DFT results

crystal; system; functional; remark; isotropic hyperfine constant a_iso for P-31 on the atom carrying the most spin, charge state -2 [MHz]
V_In near the Al2O3/In-terminated InP(001) interface; 9.4 Å into the InP from interface 2, the lower cation-terminated (001) face of InP against Al2O3, at a site bonded to 4 P; HSE06; "one site in one model; this method missed its lab check"; 295.1
an In vacancy near the interface of pseudomorphic In0.5Ga0.5As on InP(001); 6.7 Å into the InP from interface 1, at a site bonded to 4 P; HSE06; "one site in one model; this method missed its lab check"; 293.9